DFT results

HCOOH coadsorbed with acac on Ru(0001) (acac preadsorbed at 2.5 nm⁻²), 1.59 nm² cell, acac: acetylacetonate / optB88-vdW//rev-vdW-DF2 (remark: the same calculation in rev-vdW-DF2 missed its lab check on clean surfaces; the clean surface's cell may differ in width) / change in adsorption energy from the clean surface (positive if weaker) 0.11 eV
NH3 adsorbed on Ir(111) precovered with 1.9 hfac per nm², 1.61 nm² cell, hfac: hexafluoroacetylacetonate / r2SCAN+rVV10//rev-vdW-DF2 (remark: the same calculation in rev-vdW-DF2 missed its lab check on clean surfaces; the clean surface's cell may differ in width) / change in adsorption energy from the clean surface (positive if weaker) -0.24 eV
SiH₃CH₃ adsorbate on the CoSi(100) slab with mixed Co–Si termination and a pre-existing adlayer of 3.4 CH₂CHCH₂ units per nm², lateral cell area: 1.17 nm² / RPBE//rev-vdW-DF2 (remark: the same calculation in rev-vdW-DF2 missed its lab check on clean surfaces; the layer rearranges into a higher form than its reference, and a lower one may exist; it may split as it lands) / change in adsorption energy from the clean surface (positive if weaker) 1.08 eV
SiH2I2 adsorbed on Si-terminated C54-TiSi2(111) precovered with 10.3 CH3 per nm², 1.36 nm² cell / RPBE//rev-vdW-DF2 (remark: the same calculation in rev-vdW-DF2 missed its lab check on clean surfaces; the surface itself rearranges; the layer rearranges into a lower form than its reference; a pose with a barely broken bond is lower; an adsorbed state may be short-lived; it may split as it lands; the layer has a lower arrangement that the search missed; may include a further rebuilding of the surface; it binds differently on the clean surface) / change in adsorption energy from the clean surface (positive if weaker) -0.10 eV
Al(CH3)3 adsorbed on Mo(321) precovered with 3.0 (CH3)3CN per nm², 1.67 nm² cell / r2SCAN+rVV10//rev-vdW-DF2 (remark: the same calculation in rev-vdW-DF2 missed its lab check on clean surfaces; it may split as it lands; an adsorbed state may be short-lived; the layer has a lower arrangement that the search missed; the search may have missed a lower arrangement of the layer; the clean surface's cell may differ in width) / change in adsorption energy from the clean surface (positive if weaker) 1.35 eV
Rh(acac)3 adsorbed on Rh(211) precovered with 5.6 NH per nm², 1.78 nm² cell, acac: acetylacetonate / RPBE//rev-vdW-DF2 (remark: the same calculation in rev-vdW-DF2 missed its lab check on clean surfaces; it binds differently on the clean surface) / change in adsorption energy from the clean surface (positive if weaker) 0.28 eV
AlH3(N(CH3)3) adsorbed on Al-terminated RuAl(100) precovered with 1.9 chd per nm², 1.61 nm² cell, chd: 1,3-cyclohexadiene / rev-vdW-DF2 (remark: this method missed its lab check on clean surfaces; the clean surface's cell may differ in width) / change in adsorption energy from the clean surface (positive if weaker) -0.18 eV
WO2 adsorbed on Si-terminated tetragonal WSi2(112) precovered with 12.1 O per nm², 1.24 nm² cell / optB88-vdW//rev-vdW-DF2 (remark: the same calculation in rev-vdW-DF2 missed its lab check on clean surfaces; the surface itself rearranges; the layer rearranges into a higher form than its reference, and a lower one may exist; an adsorbed state may be short-lived; may include a further rebuilding of the surface; the clean surface was searched harder than the layer) / change in adsorption energy from the clean surface (positive if weaker) 0.90 eV
atomic H adsorbed on Al-terminated θ-CuAl2(001) precovered with 16.4 H per nm², lateral cell area: 1.83 nm² / rev-vdW-DF2 (remark: this method missed its lab check on clean surfaces; the surface itself rearranges; may include a further rebuilding of the surface; the clean surface's cell may differ in width) / change in adsorption energy from the clean surface (positive if weaker) 0.04 eV
Co(CO)₃(NO) adsorbate on the CoAl(110) slab with mixed Al–Co termination and a pre-existing adlayer of 4.4 CO units per nm², lateral cell area: 0.91 nm² / r2SCAN+rVV10//rev-vdW-DF2 (remark: the same calculation in rev-vdW-DF2 missed its lab check on clean surfaces; an adsorbed state may be short-lived; the slab's lower magnetic state isn't used) / change in adsorption energy from the clean surface (positive if weaker) 0.02 eV
SiH₂Cl₂ adsorbed on a silicon-terminated Mo₃Si(110) slab precovered with 17.0 oxygen atoms per nm², lateral cell area: 1.35 nm² / RPBE//rev-vdW-DF2 (remark: the same calculation in rev-vdW-DF2 missed its lab check on clean surfaces; the surface itself rearranges; the layer rearranges into a lower form than its reference; it may split as it lands; an adsorbed state may be short-lived; the search may have missed a lower arrangement of the layer; may include a further rebuilding of the surface; it binds differently on the clean surface) / change in adsorption energy from the clean surface (positive if weaker) 0.91 eV
adsorbed SiH₃N(CH₃)₂ on the silicon-terminated (10-12) surface of TaSi₂ already bearing 7.9 CH₃O per square nanometer, lateral cell area: 1.53 nm² / r2SCAN+rVV10//rev-vdW-DF2 (remark: the same calculation in rev-vdW-DF2 missed its lab check on clean surfaces; the surface itself rearranges; the layer rearranges into a lower form than its reference; an adsorbed state may be short-lived; it may split as it lands; the layer has a lower arrangement that the search missed; the search may have missed a lower arrangement of the layer; may include a further rebuilding of the surface; it binds differently on the clean surface) / change in adsorption energy from the clean surface (positive if weaker) 1.48 eV
Co(acac)3 adsorbed on Si-terminated CoSi2(111) precovered with 16.1 Si per nm², 1.49 nm² cell, acac: acetylacetonate / optB88-vdW//rev-vdW-DF2 (remark: the same calculation in rev-vdW-DF2 missed its lab check on clean surfaces; it binds differently on the clean surface) / change in adsorption energy from the clean surface (positive if weaker) -0.87 eV
AlI₃ adsorbate on the IrAl(110) slab with mixed Al–Ir termination and a pre-existing adlayer of 2.9 CH₂CHCH₂ units per nm², lateral cell area: 1.02 nm² / rev-vdW-DF2 (remark: this method missed its lab check on clean surfaces; it may split as it lands) / change in adsorption energy from the clean surface (positive if weaker) 0.69 eV
SiH₃Cl* on CsCl-structured RuSi(110), Ru/Si-terminated, precovered with 7.2 Cl nm⁻², lateral cell area: 0.97 nm² / RPBE//rev-vdW-DF2 (remark: the same calculation in rev-vdW-DF2 missed its lab check on clean surfaces; the layer rearranges into a higher form than its reference, and a lower one may exist; an adsorbed state may be short-lived; it may split as it lands) / change in adsorption energy from the clean surface (positive if weaker) 1.32 eV
SiH₂I₂ adsorbed on Ni-terminated δ-Ni₂Si(100) (axes b < a < c) precovered with 5.7 Cl per nm², lateral cell area: 1.05 nm² / optB88-vdW//rev-vdW-DF2 (remark: the same calculation in rev-vdW-DF2 missed its lab check on clean surfaces; an adsorbed state may be short-lived; it may split as it lands; an adsorbate has partly split) / change in adsorption energy from the clean surface (positive if weaker) 1.03 eV
SiCl₄ adsorbed on a silicon-terminated NiSi₂(111) slab precovered with 15.6 nickel atoms per nm², lateral cell area: 1.15 nm² / r2SCAN+rVV10//rev-vdW-DF2 (remark: the same calculation in rev-vdW-DF2 missed its lab check on clean surfaces; it binds differently on the clean surface) / change in adsorption energy from the clean surface (positive if weaker) -0.68 eV
SiH₃N(CH₃)₂ adsorbate on the NiSi(111) slab with mixed Ni–Si termination and a pre-existing adlayer of 8.6 CO units per nm², lateral cell area: 1.16 nm² / RPBE//rev-vdW-DF2 (remark: the same calculation in rev-vdW-DF2 missed its lab check on clean surfaces; the surface itself rearranges; an adsorbed state may be short-lived; it may split as it lands; it binds differently on the clean surface) / change in adsorption energy from the clean surface (positive if weaker) 0.45 eV
SiH2I adsorbed on Si-terminated IrSi(011) (axes b < a < c) precovered with 2.5 CH2CHCH2 per nm², lateral cell area: 1.57 nm² / RPBE//rev-vdW-DF2 (remark: the same calculation in rev-vdW-DF2 missed its lab check on clean surfaces; an adsorbed state may be short-lived) / change in adsorption energy from the clean surface (positive if weaker) 0.56 eV